r2SCAN gives amorphous Zn76Ga24 oxide (remark: a learned potential made the glass) an ε(0) of 12.487.
r2SCAN gives melt-quenched amorphous aluminum germanium silicon oxide (Ge/(Al+Ge+Si) = 0.14, Si/(Al+Ge+Si) = 0.12) (remark: a learned potential made the glass) an ε(0) of 8.364.
r2SCAN gives melt-quenched amorphous Te-Ge-Sb-As (30 at.% Ge, 16 at.% Sb and 8 at.% As, balance Te) (remark: a learned potential made the glass) an ε(0) of 33.097.
r2SCAN predicts that melt-quenched amorphous silicon magnesium titanium boron oxide (Mg/(Si+Mg+Ti+B) = 0.21, Ti/(Si+Mg+Ti+B) = 0.12, B/(Si+Mg+Ti+B) = 0.07) (remark: a learned potential made the glass) has an ε(0) of 6.092.
r2SCAN gives melt-quenched amorphous silicon lanthanum oxide (Si₀.₈₂La₀.₁₈O₁.₉₁) (remark: a learned potential made the glass) an ε(0) of 6.473.
r2SCAN predicts that melt-quenched amorphous La-doped Al₂O₃ (20 cation % La) (remark: a learned potential made the glass) has an ε(0) of 11.989.
r2SCAN predicts that amorphous Zr80Si10Ta10 oxide (remark: a learned potential made the glass) has an ε(0) of 21.589.
r2SCAN gives amorphous Hf53La19Y19Si9 oxide (remark: a learned potential made the glass) an ε(0) of 19.762.
r2SCAN predicts that melt-quenched amorphous Se-S-Ge (33 at.% S and 10 at.% Ge, balance Se) (remark: a learned potential made the glass) has an ε(0) of 6.614.
r2SCAN predicts that melt-quenched amorphous SiMgON (38.6 at.% Si, 3.8 at.% Mg, 10.4 at.% O and 47.2 at.% N) (remark: a learned potential made the glass) has an ε(0) of 8.349.
r2SCAN predicts that amorphous Al71Hf29 oxynitride with 6% N (remark: a learned potential made the glass) has an ε(0) of 12.463.
r2SCAN gives melt-quenched amorphous HfSiON (30.9 at.% Hf, 5.9 at.% Si, 42.3 at.% O and 20.9 at.% N) (remark: a learned potential made the glass) an ε(0) of 19.042.
r2SCAN predicts that melt-quenched amorphous tantalum germanium niobium oxide (Ge/(Ta+Ge+Nb) = 0.29, Nb/(Ta+Ge+Nb) = 0.05) (remark: a learned potential made the glass) has an ε(0) of 15.191.
r2SCAN predicts that melt-quenched amorphous aluminum silicon tellurium oxide (Al/(Al+Si+Te) = 0.31, Si/(Al+Si+Te) = 0.16) (remark: a learned potential made the glass) has an ε(0) of 11.559.
r2SCAN gives melt-quenched amorphous hafnium lanthanum oxide (Hf₀.₉₂La₀.₀₈O₁.₉₆) (remark: a learned potential made the glass) an ε(0) of 19.897.
r2SCAN+rVV10 gives melt-quenched amorphous S-Sb (37 at.% Sb, balance S) (remark: a learned potential made the glass) a static permittivity εs of 22.9.
r2SCAN predicts that melt-quenched amorphous hafnium titanium silicon lanthanum oxide (Ti/(Hf+Ti+Si+La) = 0.28, Si/(Hf+Ti+Si+La) = 0.14, La/(Hf+Ti+Si+La) = 0.07) (remark: a learned potential made the glass) has an ε(0) of 17.903.
r2SCAN predicts that melt-quenched amorphous zirconium tantalum yttrium oxide (Ta/(Zr+Ta+Y) = 0.35, Y/(Zr+Ta+Y) = 0.12) (remark: a learned potential made the glass) has an ε(0) of 19.935.
r2SCAN predicts that melt-quenched amorphous tantalum zirconium oxide (Zr/(Ta+Zr) = 0.37) (remark: a learned potential made the glass) has an ε(0) of 21.418.
r2SCAN gives melt-quenched amorphous hafnium aluminum silicon oxide (Al/(Hf+Al+Si) = 0.34, Si/(Hf+Al+Si) = 0.28) (remark: a learned potential made the glass) an ε(0) of 9.486.
r2SCAN predicts that amorphous Hf64La36 oxide (remark: a learned potential made the glass) has an ε(0) of 22.566.
r2SCAN gives amorphous Ta87Al13 oxide (remark: a learned potential made the glass) an ε(0) of 15.618.
r2SCAN gives melt-quenched amorphous IGO (In:Ga = 54:46) (remark: a learned potential made the glass) an ε(0) of 14.407.
r2SCAN gives melt-quenched amorphous zinc aluminum tin oxide (Zn₀.₇₇Al₀.₁₆Sn₀.₀₇O₁.₁₅) (remark: a learned potential made the glass) an ε(0) of 12.553.